Al3Cu2Sr4 (space group C2/m), (110) slab, 11.7 Å film by r²SCAN -> DOS near EF (about ±0.2 eV) 0.630 states/eV per atom
A15 W, (110) slab, 15.1 Å film by LDA -> DOS near EF (about ±0.2 eV) 0.795 states/eV per atom